Computed values

clean zb ZnS(110) slab, etch step *Zn + *SH + HBr(g) → *Zn-Br + H2S(g) (HBr turning SH into H2S; once the site has reacted with 1 HBr), 1.22 nm² slab cell by r2SCAN+rVV10 -> equilibrium length of the newly formed Zn-Br bond in the optimized product structure 2.51 Å